Computed values

Nb on As's site in alpha-As2Te3 (C2/m) (on the 4i site with 6 Te neighbours at a mean 2.87 Å) was studied in r2SCAN+rVV10, where its Bader charge on Nb for defect charge state q = +2 equals 1.39 e, its Bader charge on Nb for defect charge state q = +1 equals 1.32 e and its Bader charge on Nb for defect charge state q = -2 equals 1.27 e.